Compound	Case	Method	Remark	Shortest bond from adsorbate Ni to surface Si [Å]	Shortest bond from adsorbate Ni to surface Ni [Å]	Shortest bond from adsorbate N to surface Si [Å]	Longest Ni-N bond length within the adsorbate [Å]	Longest C-N bond length within the adsorbate [Å]	C-C bond length within the adsorbate [Å]
Ni(Me-amd)2 adsorbed on Ni/Si-terminated NiSi(111) precovered with 2.6 Si per nm²	1.54 nm² cell, Me-amd: N,N'-dimethylacetamidinate	rev-vdW-DF2	the surface itself rearranges	2.19	2.55	1.80	1.98	1.47	1.50